{"formula": "Sn2CGe", "sg": "P-4m2", "xc": "revPBE", "electronic density of states near the Fermi level (within about 0.2 eV) [states/eV per atom]": 0.184, "average v_F [10⁵ m/s]": 3.791}
{"formula": "niobium vanadium silicide (NbVSi4)", "sg": "#22", "case": "under 2.5 GPa pressure", "xc": "r²SCAN+rVV10", "electronic density of states near the Fermi level (within about 0.2 eV) [states/eV per atom]": 0.363}
{"formula": "Y-Hg compound YHg", "sg": "#221", "case": "with the lattice vectors of CaHg", "xc": "r²SCAN", "electronic density of states near the Fermi level (within about 0.2 eV) [states/eV per atom]": 0.742, "average v_F [10⁵ m/s]": 5.047, "modulus of rigidity (Hill average) [GPa]": 28.47, "aggregate Young's modulus Y (VRH) [GPa]": 73.77, "elastic modulus C11 [GPa]": 87.92, "elastic modulus C12 [GPa]": 46.34}
{"formula": "zinc gallium silicide (Zn2GaSi)", "sg": "#225", "case": "under 8 GPa pressure", "xc": "r²SCAN", "remark": "doubtful: the k-mesh, or the interpolation on it, may be too coarse", "electronic density of states near the Fermi level (within about 0.2 eV) [states/eV per atom]": 0.404, "average v_F [10⁵ m/s]": 11.78}
{"formula": "Li-Cd compound LiCd3", "sg": "#225", "case": "under 3 GPa pressure", "xc": "GGA-PBEsol", "electronic density of states near the Fermi level (within about 0.2 eV) [states/eV per atom]": 0.236, "average v_F [10⁵ m/s]": 13.49}
{"formula": "L11 NiCu", "sg": "#166", "case": "uniaxial strain ε = -1.5% along [0001]", "xc": "GGA-PBEsol", "remark": "doubtful", "electronic density of states near the Fermi level (within about 0.2 eV) [states/eV per atom]": 0.846}
{"formula": "La-Pb compound LaPb3", "sg": "#221", "xc": "SCAN", "electronic density of states near the Fermi level (within about 0.2 eV) [states/eV per atom]": 0.622}
{"formula": "iridium platinum palladium silicide (IrPtPd2Si4)", "sg": "#6", "xc": "BLYP", "electronic density of states near the Fermi level (within about 0.2 eV) [states/eV per atom]": 0.254}
{"formula": "GeNbCSn", "sg": "Pmm2", "case": "at 4.5 GPa", "xc": "GGA-PBEsol", "electronic density of states near the Fermi level (within about 0.2 eV) [states/eV per atom]": 0.490, "average v_F [10⁵ m/s]": 4.416}
{"formula": "Zr2Au2In", "sg": "P4/mbm", "xc": "DFT-LDA", "electronic density of states near the Fermi level (within about 0.2 eV) [states/eV per atom]": 0.606}
{"formula": "B2 ZrPd", "xc": "BLYP", "electronic density of states near the Fermi level (within about 0.2 eV) [states/eV per atom]": 1.215, "average v_F [10⁵ m/s]": 4.728}
{"formula": "silver aluminate", "sg": "#107", "case": "under 8 GPa pressure", "xc": "PBE+D3(BJ)", "electronic density of states near the Fermi level (within about 0.2 eV) [states/eV per atom]": 0.215, "average v_F [10⁵ m/s]": 3.285}
{"formula": "Co-Pt-Ni-Al compound CoPt2NiAl4", "sg": "#38", "case": "(001) in-plane biaxial strain of +1.5%", "xc": "r²SCAN", "electronic density of states near the Fermi level (within about 0.2 eV) [states/eV per atom]": 0.465, "strain energy E_s [meV atom⁻¹]": 5.526, "avg. in-plane stress (+ = tension) [GPa]": 4.211}
{"formula": "tungsten phosphide", "sg": "#187", "xc": "WC", "electronic density of states near the Fermi level (within about 0.2 eV) [states/eV per atom]": 0.400, "average v_F [10⁵ m/s]": 6.572}
{"formula": "molybdenum rhenium selenide (MoReSe4)", "sg": "#187", "xc": "rev-vdW-DF2", "electronic density of states near the Fermi level (within about 0.2 eV) [states/eV per atom]": 0.620}
{"formula": "chromium manganese gallium germanide (CrMn5GaGe)", "sg": "#38", "xc": "SCAN", "remark": "doubtful", "electronic density of states near the Fermi level (within about 0.2 eV) [states/eV per atom]": 0.762, "spin polarization around the Fermi energy [%]": -15.89, "maximum local spin moment [μB]": 2.681}